Simulation summary

Crystal & Symmetry & System & Theory & Theoretical band gap [eV] & experimental value \\
\hline
NaHg2 & - & thin (10-10)-oriented layer, ca. 14 Å thick, outermost mercury exchanged for aluminum & GGA-PBEsol & 0.00 & - \\
cubic Cs3AlF6 & Fm-3m & (110) surface, 13.0 Å film & GGA-PBEsol & 5.15 & - \\
B3 magnesium telluride & - & - & r²SCAN & 3.10 & band gap 3.4 eV (zincblende, direct, low temperature) \\
Hf4S3Te3Se2 & - & atomically thin sheet & DFT-LDA & 0.00 & - \\
AlBN2 & No. 26 & (010)-oriented surface, 10.1 Å thin film & HSE & 3.32 & - \\
In3PSb2 & No. 156 & (11-20)-oriented surface, 4.5 Å thin film & GGA-PBEsol & 1.28 & - \\
Sb2Se2Te & No. 160 & atomically thin sheet, 2 layers thick & HSE06@PBE & 0.56 & - \\
chromium dioxide (CrO2) & - & thin (001)-oriented layer, ca. 7 Å thick, outermost oxygen exchanged for sulfur & r²SCAN & 0.00 & - \\
ZrPtSe4 & - & sheet & PBE0@PBE & 2.15 & - \\
dititanium carbide (Ti2C) & No. 141 & - & GGA-PBEsol & 0.00 & - \\
Na2Bi2S3O & Imm2 & - & GGA-PBE & 0.22 & - \\
hexagonal yttria & No. 164 & (0001)-oriented surface, 11.6 Å thin film & HSEsol & 5.57 & bulk Y2O3 (Ia-3): band gap 5.6 eV (approximate) \\